Compound & System & Theory & Remark & Isotropic elastic dipole (positive for lattice expansion) [eV] \\
\hline
Al & rhodium at a substitutional site & RPBE & the same calculation in PBEsol missed its lab check & -4.4 \\